DFT results

transition state (HfCl$_{4}$ + SiH$_{3}$NHSiH$_{3}$ → Hf(N(SiH$_{3}$)$_{2}$)Cl$_{3}$ + HCl, gas phase), singlet path; second reactant: a molecular model of an imide bridge; surface modeled: silicon nitride
functional: ωB97X-D3(BJ)
remark: another of the model's groups binds in the highest saddle, which may lie too low
abs(ν$_{imag}$): 187 1/cm
length of the additional Hf-Si bond between the two reactants: 2.93 Å
MBO of the extra Hf–Si bond between the two reactants: 0.19
length of the additional Hf-H bond between the two reactants: 2.41 Å
MBO of the extra Hf–H bond between the two reactants: 0.15
Hirshfeld charge of the first reactant fragment: -0.01 e

the transition state of the gas-phase oxidative addition Ru(C2H5)Cp(CO) + CH3CH2I → Ru(C2H5)2CpI(CO), singlet path
functional: ωB97X-D3(BJ)
abs(ν$_{imag}$): 426 1/cm
Hirshfeld charge of the first reactant fragment: -0.05 e

transition state of the gas-phase oxidative addition RhCp + Si2H6 → Rh(SiH3)2Cp, triplet pathway, step 2 of 2
functional: ωB97X-D3(BJ)
abs(ν$_{imag}$): 161 1/cm
length of the additional Rh-H bond between the two reactants: 1.74 Å
MBO of the extra Rh–H bond between the two reactants: 0.37
Hirshfeld charge of the first reactant fragment: 0.11 e
net spin population (α − β) on the first reactant moiety: 1.77

first-order saddle point on the gas-phase ligand-exchange pathway from Pt(CH2CHCH2)2 + AlCl3 to Pt(CH2CHCH2)Cl + Al(CH2CHCH2)Cl2, step 1 of 2 along the singlet reaction coordinate
functional: ωB97X-D3(BJ)
abs(ν$_{imag}$): 156 1/cm
Hirshfeld charge of the first reactant fragment: 0.42 e

the transition state of the gas-phase silylation Ni(CH2CHCH2)2 + SiH4 → Ni(CH2CHCH2)(SiH3) + CH3CHCH2, singlet path
functional: ωB97X-D3(BJ)
abs(ν$_{imag}$): 712 1/cm
length of the additional Ni-H bond between the two reactants: 1.48 Å
MBO of the extra Ni–H bond between the two reactants: 0.56
length of the additional C-Si bond between the two reactants: 2.55 Å
MBO of the extra C–Si bond between the two reactants: 0.33
Hirshfeld charge of the first reactant fragment: 0.10 e

TS of the SiH$_{3}$SiH$_{2}$ + H$_{2}$ abstraction channel in the gas-phase reaction of H atoms with Si$_{2}$H$_{6}$, reaction path with spin multiplicity 2
functional: ωB97X-D3(BJ)
abs(ν$_{imag}$): 930 1/cm
Hirshfeld charge of the first reactant fragment: 0.02 e
net spin population (α − β) on the first reactant moiety: 0.32

the transition state of the gas-phase silylation SiH2I2 + SiH4 → SiH3SiHI2 + H2, singlet path
functional: ωB97X-D3(BJ)
abs(ν$_{imag}$): 1354 1/cm
length of the additional Si-H bond between the two reactants: 1.58 Å
MBO of the extra Si–H bond between the two reactants: 0.41
Hirshfeld charge of the first reactant fragment: -0.13 e

transition state of the gas-phase abstraction Ru(dmpd)2 + OH → Ru(CH3C(CH2)CHC(CH2)CH2)(dmpd) + H2O, doublet path; dmpd: 2,4-dimethylpentadienyl
functional: ωB97X-D3(BJ)
abs(ν$_{imag}$): 1374 1/cm
length of the additional Ru-O bond between the two reactants: 2.12 Å
MBO of the extra Ru–O bond between the two reactants: 0.51
Hirshfeld charge of the first reactant fragment: 0.20 e
net spin population (α − β) on the first reactant moiety: 0.98

TS of the oxidative addition Ni(CO)$_{3}$(g) + CH$_{3}$OH(g) → NiH(CH$_{3}$O)(CO)$_{3}$(g), singlet reaction channel
functional: ωB97X-D3(BJ)
abs(ν$_{imag}$): 540 1/cm
Hirshfeld charge of the first reactant fragment: 0.25 e

first-order saddle point on the gas-phase ligand-exchange pathway from BBr$_{3}$ + BH$_{3}$ to BHBr$_{2}$ + BH$_{2}$Br, singlet PES, step 2/2
functional: ωB97X-D3(BJ)
abs(ν$_{imag}$): 133 1/cm
B···B separation in the additional bonding interaction between the two reactants: 2.54 Å
bond order from Mayer analysis of the extra B···B contact between the two reacting species: 0.12
Hirshfeld charge of the first reactant fragment: 0.03 e

first-order saddle point on the gas-phase ligand-exchange pathway from BCl$_{3}$ + AlI$_{3}$ to BCl$_{2}$I + AlClI$_{2}$, singlet PES, step 1/2
functional: ωB97X-D3(BJ)
abs(ν$_{imag}$): 106 1/cm
Hirshfeld charge of the first reactant fragment: 0.10 e

the transition state of the gas-phase abstraction GaF3 + SiH3 → GaF2 + SiH3F, doublet path
functional: ωB97X-D3(BJ)
abs(ν$_{imag}$): 97 1/cm
length of the additional Ga-Si bond between the two reactants: 2.59 Å
MBO of the extra Ga–Si bond between the two reactants: 0.48
Hirshfeld charge of the first reactant fragment: -0.17 e
net spin population (α − β) on the first reactant moiety: 0.50